Relaxed structures from a DFT study of Ru on Si's site at the perfect 60° dislocation in Si (Fd-3m)

They can include metastable forms and reference structures, such as a clean host or a free molecule. Learned potentials proposed many of the starting structures, and made any amorphous part.

The defect in the dipole's cell (RuSi575, charge -1, net moment 1 μB), relaxed in r2SCAN:
576
Lattice="18.2425 -18.9558 -1.0481 21.6862 18.9558 0.6063 0 0 15.3992" pbc="T T T"
Si 23.837 -0.396 -0.201
Si 25.981 0.446 -0.226
Si 17.626 -2.758 -0.065
Si 19.835 -16.199 0.021
Si 22.118 -15.403 0.029
Si 20.051 -6.719 0.049
Si 22.262 -5.921 0.043
Si 15.477 -3.594 0.007
Si 22.108 -3.555 -0.043
Si 24.315 -2.735 -0.031
Si 15.493 -15.422 0.079
Si 15.647 -13.073 0.147
Si 22.282 -13.033 0.075
Si 24.554 -12.267 0.112
Si 17.851 -12.245 0.096
Si 17.896 -9.886 0.112
Si 24.599 -9.871 0.105
Si 20.106 -9.082 0.083
Si 26.847 -6.639 0.109
Si 15.642 -5.946 0.09
Si 29.101 -3.287 0.109
Si 11.298 -3.18 0.146
Si 13.544 -9.145 0.186
Si 26.854 -9.066 0.159
Si 13.501 -6.828 0.152
Si 29.098 -5.742 0.165
Si 31.544 -2.6 0.305
Si 10.891 -0.932 0.333
Si 11.344 -9.873 0.358
Si 32.243 -0.288 0.368
Si 9.129 -6.147 0.489
Si 38.799 -0.416 0.514
Si 34.519 0.415 0.51
Si 6.916 -6.795 0.613
Si 9.143 -3.861 0.591
Si 34.96 2.75 0.736
Si 4.993 -2.762 0.764
Si 33.031 6.781 0.902
Si 5.434 -0.422 0.974
Si 7.708 0.306 1.041
Si 1.15 0.414 0.979
Si 30.809 3.861 0.955
Si 30.817 6.14 1.037
Si 29.081 0.9 1.105
Si 8.402 2.618 1.134
Si 28.604 9.855 1.155
Si 28.656 3.147 1.326
Si 10.845 3.293 1.339
Si 10.845 5.749 1.291
Si 26.444 6.816 1.33
Si 13.089 9.074 1.3
Si 26.401 9.133 1.307
Si 15.378 12.296 1.332
Si 24.305 13.065 1.349
Si 17.68 5.92 1.424
Si 24.3 5.937 1.392
Si 13.098 6.645 1.351
Si 19.893 6.716 1.425
Si 19.838 9.081 1.394
Si 15.341 9.891 1.353
Si 22.052 9.88 1.374
Si 22.095 12.241 1.392
Si 17.657 13.047 1.396
Si 17.812 15.421 1.432
Si 24.455 15.417 1.419
Si 15.625 2.73 1.49
Si 22.309 2.752 1.533
Si 17.834 3.553 1.507
Si 24.459 3.584 1.468
Si 20.107 16.199 1.468
Si 13.974 -0.456 1.672
Si 20.536 -0.41 1.712
Si 27.203 -0.286 1.72
Si 16.111 0.391 1.656
Si 22.712 0.408 1.709
Si 18.755 -3.566 1.876
Si 25.545 -3.492 1.926
Si 14.375 -2.806 1.927
Si 20.938 -2.758 1.859
Si 16.526 -16.233 1.981
Si 18.763 -15.398 1.955
Si 18.935 -13.038 2.01
Si 21.173 -12.238 2.001
Si 21.223 -9.869 2.007
Si 16.798 -9.096 2.042
Si 23.46 -9.078 2.02
Si 16.739 -6.743 2.015
Si 23.422 -6.697 1.979
Si 18.922 -5.927 1.966
Si 25.655 -5.878 2.011
Si 27.786 -2.604 1.971
Si 14.581 -12.26 2.08
Si 14.615 -9.924 2.105
Si 27.977 -9.916 2.103
Si 30.229 -6.61 2.115
Si 12.435 -6.189 2.13
Si 12.364 -3.907 2.051
Si 32.519 -5.866 2.22
Si 32.634 -3.48 2.241
Si 31.201 0.717 2.215
Si 10.239 -9.163 2.322
Si 34.982 -2.75 2.333
Si 10.23 -6.864 2.377
Si 35.5 -0.42 2.435
Si 37.771 0.386 2.458
Si 5.873 -5.988 2.571
Si 8.124 -2.957 2.552
Si 5.941 -3.656 2.66
Si 33.963 3.616 2.682
Si 10.845 -0.899 2.78
Si 31.762 2.928 2.809
Si 34.062 5.945 2.792
Si 2.188 -0.399 2.905
Si 4.478 0.4 2.943
Si 8.566 -0.674 2.962
Si 4.958 2.738 3.001
Si 29.724 6.825 3.01
Si 7.304 3.464 3.063
Si 7.425 5.857 3.093
Si 29.701 9.125 3.06
Si 27.553 6.049 3.236
Si 9.712 6.603 3.193
Si 11.965 9.912 3.208
Si 25.316 9.932 3.229
Si 12.152 2.627 3.319
Si 27.645 3.726 3.341
Si 14.289 5.884 3.297
Si 16.523 6.704 3.332
Si 23.199 6.729 3.319
Si 16.481 9.087 3.289
Si 23.141 9.084 3.295
Si 18.72 9.873 3.315
Si 18.766 12.244 3.32
Si 25.345 12.258 3.262
Si 21.011 13.035 3.327
Si 25.559 2.797 3.409
Si 14.399 3.5 3.378
Si 21.181 3.564 3.442
Si 21.012 5.923 3.359
Si 21.181 15.397 3.384
Si 23.429 16.219 3.373
Si 12.689 0.307 3.501
Si 18.996 2.754 3.455
Si 17.218 -0.421 3.622
Si 19.38 0.404 3.608
Si 26.077 0.482 3.635
Si 23.912 -0.391 3.654
Si 22.106 -3.553 3.805
Si 17.633 -2.765 3.791
Si 24.32 -2.739 3.82
Si 19.822 -16.198 3.87
Si 15.468 -15.432 3.915
Si 22.106 -15.398 3.877
Si 22.276 -13.031 3.924
Si 17.843 -12.252 3.943
Si 20.102 -9.086 3.931
Si 20.05 -6.72 3.895
Si 15.64 -5.957 3.945
Si 22.262 -5.921 3.891
Si 15.487 -3.602 3.852
Si 11.22 -3.001 3.862
Si 15.634 -13.079 3.984
Si 24.548 -12.267 3.958
Si 17.89 -9.892 3.96
Si 24.595 -9.873 3.953
Si 26.85 -9.073 4.008
Si 26.839 -6.647 3.959
Si 29.089 -5.759 4.013
Si 29.077 -3.31 3.953
Si 13.546 -9.185 4.064
Si 13.513 -6.875 4.056
Si 11.342 -9.911 4.211
Si 31.504 -2.643 4.153
Si 32.065 -0.312 4.153
Si 9.137 -6.102 4.33
Si 34.403 0.41 4.325
Si 9.135 -3.803 4.418
Si 38.796 -0.426 4.375
Si 6.933 -6.791 4.47
Si 5.014 -2.757 4.628
Si 34.925 2.733 4.573
Si 1.128 0.417 4.824
Si 30.823 3.768 4.83
Si 33.023 6.737 4.757
Si 5.534 -0.43 4.865
Si 30.814 6.064 4.894
Si 7.878 0.286 4.98
Si 8.437 2.623 4.996
Si 28.621 9.846 5.029
Si 10.851 5.751 5.146
Si 26.438 6.854 5.133
Si 26.4 9.163 5.132
Si 10.86 3.299 5.198
Si 24.307 5.942 5.241
Si 13.101 6.642 5.203
Si 13.09 9.068 5.154
Si 19.834 9.083 5.246
Si 15.347 9.866 5.21
Si 22.05 9.882 5.227
Si 22.093 12.244 5.246
Si 15.392 12.257 5.2
Si 24.307 13.061 5.213
Si 15.614 2.729 5.337
Si 28.707 3.012 5.294
Si 24.464 3.588 5.331
Si 17.674 5.919 5.276
Si 19.889 6.716 5.279
Si 17.664 13.025 5.254
Si 17.826 15.392 5.303
Si 24.468 15.416 5.285
Si 20.111 16.189 5.322
Si 22.311 2.758 5.38
Si 17.828 3.549 5.358
Si 13.843 -0.503 5.496
Si 20.54 -0.412 5.541
Si 16.009 0.379 5.492
Si 22.701 0.411 5.524
Si 27.202 -0.338 5.62
Si 18.758 -3.572 5.729
Si 20.939 -2.76 5.709
Si 16.498 -16.233 5.829
Si 18.745 -15.404 5.804
Si 23.413 -6.707 5.83
Si 18.928 -5.932 5.817
Si 12.291 -3.745 5.814
Si 25.531 -3.51 5.779
Si 14.376 -2.813 5.764
Si 27.777 -2.646 5.829
Si 18.925 -13.044 5.86
Si 14.592 -12.287 5.936
Si 21.166 -12.244 5.852
Si 21.217 -9.875 5.858
Si 16.799 -9.101 5.893
Si 23.455 -9.087 5.87
Si 16.745 -6.745 5.865
Si 12.386 -6.072 5.946
Si 25.647 -5.893 5.864
Si 14.628 -9.959 5.965
Si 27.976 -9.914 5.953
Si 30.226 -6.611 5.968
Si 32.518 -5.876 6.066
Si 32.634 -3.493 6.086
Si 10.244 -9.159 6.161
Si 10.22 -6.854 6.215
Si 34.975 -2.753 6.183
Si 31.344 0.628 6.157
Si 35.436 -0.413 6.262
Si 37.733 0.386 6.296
Si 29.052 0.884 6.27
Si 5.885 -5.971 6.418
Si 8.184 -2.955 6.426
Si 5.982 -3.638 6.519
Si 33.991 3.6 6.551
Si 34.073 5.929 6.648
Si 2.16 -0.394 6.738
Si 31.812 2.876 6.7
Si 4.434 0.412 6.753
Si 4.955 2.744 6.84
Si 8.768 -0.73 6.92
Si 7.302 3.478 6.902
Si 7.422 5.866 6.937
Si 29.759 6.74 6.899
Si 29.729 9.066 6.923
Si 9.711 6.607 7.041
Si 27.599 3.898 7.136
Si 27.514 6.173 7.062
Si 23.144 9.085 7.145
Si 11.964 9.911 7.059
Si 25.331 9.904 7.091
Si 25.363 12.242 7.119
Si 12.155 2.595 7.179
Si 14.395 3.489 7.232
Si 14.285 5.875 7.152
Si 21.018 5.92 7.209
Si 16.518 6.698 7.189
Si 23.205 6.731 7.169
Si 16.478 9.08 7.152
Si 18.717 9.87 7.172
Si 18.762 12.24 7.185
Si 21.005 13.033 7.181
Si 21.171 15.395 7.242
Si 23.412 16.224 7.218
Si 18.998 2.752 7.304
Si 25.582 2.789 7.256
Si 21.184 3.558 7.293
Si 17.219 -0.418 7.44
Si 12.752 0.279 7.425
Si 19.395 0.403 7.443
Si 23.791 -0.407 7.49
Si 25.926 0.426 7.459
Si 17.624 -2.762 7.635
Si 19.824 -16.2 7.715
Si 22.11 -15.405 7.725
Si 20.046 -6.725 7.748
Si 22.257 -5.927 7.743
Si 15.475 -3.601 7.706
Si 22.1 -3.562 7.655
Si 24.306 -2.741 7.669
Si 15.469 -15.439 7.786
Si 15.634 -13.088 7.848
Si 22.278 -13.035 7.773
Si 17.841 -12.254 7.796
Si 24.551 -12.271 7.81
Si 17.889 -9.895 7.811
Si 24.595 -9.876 7.805
Si 20.1 -9.088 7.783
Si 26.839 -6.649 7.81
Si 15.637 -5.956 7.789
Si 29.081 -3.309 7.813
Si 11.298 -3.182 7.845
Si 13.536 -9.167 7.885
Si 26.85 -9.074 7.859
Si 13.497 -6.846 7.851
Si 29.089 -5.759 7.87
Si 31.528 -2.684 8.012
Si 10.893 -0.933 8.032
Si 11.336 -9.905 8.055
Si 32.199 -0.387 8.059
Si 9.129 -6.148 8.189
Si 38.77 -0.413 8.229
Si 34.466 0.393 8.235
Si 6.919 -6.803 8.31
Si 9.143 -3.862 8.291
Si 4.989 -2.754 8.461
Si 34.93 2.725 8.455
Si 33.028 6.742 8.601
Si 5.434 -0.417 8.672
Si 7.709 0.308 8.741
Si 1.131 0.414 8.681
Si 28.9 0.923 8.659
Si 8.403 2.618 8.834
Si 30.919 3.57 8.819
Si 30.874 5.928 8.785
Si 28.61 9.842 8.854
Si 28.665 3.164 9.044
Si 10.845 3.293 9.039
Si 10.845 5.748 8.992
Si 26.451 6.806 9.044
Si 13.088 9.07 9.006
Si 26.405 9.125 9.012
Si 17.679 5.919 9.126
Si 24.304 5.933 9.094
Si 13.097 6.642 9.053
Si 19.891 6.716 9.126
Si 19.836 9.08 9.096
Si 15.342 9.882 9.067
Si 22.049 9.88 9.075
Si 22.093 12.241 9.095
Si 15.379 12.281 9.068
Si 17.655 13.042 9.111
Si 24.302 13.065 9.051
Si 24.454 15.417 9.12
Si 15.625 2.729 9.189
Si 22.315 2.75 9.233
Si 17.833 3.552 9.207
Si 24.468 3.58 9.17
Si 17.809 15.415 9.174
Si 20.101 16.198 9.179
Si 13.975 -0.458 9.372
Si 20.536 -0.411 9.417
Si 27.126 -0.324 9.405
Si 16.113 0.39 9.357
Si 22.713 0.406 9.42
Si 18.754 -3.568 9.576
Si 25.54 -3.499 9.625
Si 14.375 -2.809 9.626
Si 20.938 -2.76 9.56
Si 16.526 -16.23 9.685
Si 18.761 -15.397 9.651
Si 18.935 -13.036 9.708
Si 21.173 -12.238 9.699
Si 21.223 -9.87 9.706
Si 16.793 -9.103 9.742
Si 23.459 -9.08 9.719
Si 16.736 -6.748 9.714
Si 23.419 -6.7 9.679
Si 18.92 -5.929 9.666
Si 25.651 -5.884 9.712
Si 12.364 -3.911 9.749
Si 27.779 -2.618 9.684
Si 14.573 -12.279 9.785
Si 14.609 -9.939 9.805
Si 27.976 -9.916 9.805
Si 30.224 -6.605 9.827
Si 12.435 -6.195 9.828
Si 30.889 0.492 9.779
Si 32.503 -5.836 9.938
Si 10.24 -9.174 10.015
Si 32.593 -3.436 10.007
Si 10.23 -6.872 10.073
Si 34.947 -2.727 10.053
Si 35.425 -0.391 10.196
Si 37.726 0.395 10.169
Si 5.869 -5.977 10.257
Si 8.124 -2.956 10.25
Si 5.939 -3.647 10.352
Si 33.938 3.578 10.415
Si 10.846 -0.9 10.477
Si 34.05 5.913 10.497
Si 2.185 -0.397 10.601
Si 4.476 0.402 10.64
Si 8.568 -0.673 10.661
Si 4.956 2.74 10.698
Si 29.747 6.779 10.689
Si 29.711 9.09 10.742
Si 31.865 2.535 10.802
Si 7.302 3.464 10.761
Si 7.424 5.857 10.792
Si 27.57 6.023 10.943
Si 9.711 6.603 10.893
Si 11.962 9.915 10.911
Si 25.315 9.929 10.929
Si 12.152 2.627 11.019
Si 14.288 5.883 10.999
Si 16.522 6.702 11.037
Si 23.197 6.726 11.017
Si 16.48 9.085 11
Si 23.14 9.082 10.993
Si 18.72 9.872 11.02
Si 18.766 12.242 11.031
Si 25.346 12.256 10.961
Si 21.009 13.036 11.029
Si 25.565 2.793 11.113
Si 14.398 3.499 11.078
Si 21.18 3.561 11.139
Si 27.663 3.694 11.078
Si 21.011 5.92 11.057
Si 21.181 15.398 11.09
Si 23.428 16.22 11.073
Si 12.689 0.306 11.2
Si 18.996 2.752 11.154
Si 17.221 -0.421 11.325
Si 19.384 0.404 11.314
Si 23.931 -0.388 11.366
Si 26.101 0.486 11.361
Si 22.111 -3.549 11.505
Si 17.634 -2.765 11.491
Si 24.326 -2.736 11.523
Si 19.826 -16.196 11.565
Si 15.529 -15.371 11.625
Si 22.108 -15.397 11.575
Si 22.277 -13.03 11.623
Si 17.866 -12.226 11.644
Si 20.112 -9.074 11.63
Si 20.055 -6.711 11.595
Si 15.641 -5.956 11.644
Si 22.267 -5.915 11.591
Si 15.488 -3.601 11.551
Si 11.22 -3.002 11.558
Si 15.665 -13.037 11.69
Si 24.549 -12.265 11.658
Si 17.903 -9.873 11.66
Si 24.596 -9.871 11.653
Si 26.85 -9.067 11.708
Si 26.842 -6.642 11.659
Si 29.083 -5.733 11.714
Si 29.109 -3.28 11.654
Ru 32.101 0.02 11.656
Si 13.546 -9.185 11.763
Si 13.514 -6.875 11.754
Si 31.455 -2.343 11.82
Si 11.342 -9.911 11.908
Si 9.138 -6.103 12.024
Si 6.928 -6.776 12.148
Si 9.136 -3.804 12.114
Si 38.794 -0.419 12.065
Si 34.347 0.56 12.086
Si 5.015 -2.756 12.325
Si 35.02 2.814 12.301
Si 1.127 0.42 12.517
Si 33.025 6.738 12.456
Si 5.535 -0.429 12.561
Si 30.83 3.76 12.554
Si 30.82 6.057 12.588
Si 7.88 0.287 12.678
Si 8.436 2.624 12.694
Si 28.612 9.867 12.689
Si 10.851 5.753 12.846
Si 26.441 6.843 12.829
Si 26.403 9.155 12.828
Si 10.86 3.301 12.897
Si 24.306 5.94 12.936
Si 13.101 6.646 12.903
Si 13.089 9.073 12.855
Si 19.836 9.08 12.946
Si 15.342 9.882 12.914
Si 22.051 9.881 12.924
Si 22.096 12.242 12.944
Si 15.38 12.279 12.908
Si 24.309 13.063 12.91
Si 15.614 2.729 13.036
Si 28.737 2.958 13.03
Si 24.456 3.585 13.025
Si 17.675 5.916 12.976
Si 19.889 6.713 12.978
Si 17.656 13.038 12.955
Si 17.814 15.406 13.005
Si 24.47 15.418 12.982
Si 20.103 16.195 13.021
Si 22.307 2.756 13.077
Si 17.828 3.547 13.057
Si 13.842 -0.502 13.195
Si 20.554 -0.41 13.247
Si 16.008 0.379 13.192
Si 22.719 0.412 13.235
Si 18.762 -3.567 13.429
Si 20.944 -2.757 13.41
Si 27.283 -0.306 13.35
Si 16.532 -16.22 13.529
Si 18.769 -15.396 13.507
Si 23.42 -6.699 13.53
Si 18.933 -5.925 13.517
Si 12.291 -3.74 13.513
Si 25.545 -3.499 13.48
Si 14.377 -2.811 13.463
Si 27.79 -2.633 13.523
Si 18.937 -13.035 13.56
Si 14.605 -12.262 13.639
Si 21.175 -12.237 13.553
Si 21.223 -9.868 13.558
Si 16.807 -9.088 13.593
Si 23.46 -9.08 13.57
Si 16.75 -6.735 13.566
Si 12.387 -6.065 13.644
Si 25.652 -5.883 13.563
Si 14.636 -9.94 13.667
Si 27.979 -9.907 13.652
Si 30.229 -6.59 13.659
Si 32.503 -5.796 13.749
Si 32.593 -3.375 13.724
Si 31.491 0.668 13.764
Si 10.243 -9.15 13.856
Si 10.222 -6.847 13.912
Si 34.953 -2.703 13.863
Si 35.47 -0.368 13.933
Si 37.759 0.403 13.991
Si 5.887 -5.972 14.112
Si 8.185 -2.956 14.123
Si 29.18 0.849 14.052
Si 5.983 -3.64 14.215
Si 34.004 3.652 14.252
Si 2.165 -0.393 14.429
Si 31.827 2.929 14.432
Si 34.084 5.967 14.357
Si 4.438 0.41 14.451
Si 4.956 2.743 14.54
Si 29.722 6.833 14.535
Si 8.767 -0.731 14.619
Si 7.303 3.479 14.601
Si 7.424 5.868 14.637
Si 29.707 9.134 14.59
Si 9.712 6.612 14.741
Si 27.586 3.873 14.826
Si 27.515 6.158 14.758
Si 16.479 9.081 14.846
Si 23.146 9.085 14.842
Si 11.965 9.926 14.757
Si 25.332 9.906 14.784
Si 25.364 12.244 14.814
Si 12.155 2.596 14.878
Si 14.395 3.489 14.932
Si 14.285 5.876 14.85
Si 21.018 5.92 14.907
Si 16.519 6.698 14.887
Si 23.205 6.731 14.865
Si 18.718 9.869 14.868
Si 18.764 12.239 14.875
Si 21.007 13.033 14.877
Si 21.174 15.395 14.933
Si 23.415 16.225 14.914
Si 18.997 2.753 15.003
Si 25.566 2.793 14.952
Si 21.182 3.559 14.991
Si 17.219 -0.416 15.138
Si 12.75 0.279 15.124
Si 19.395 0.404 15.141
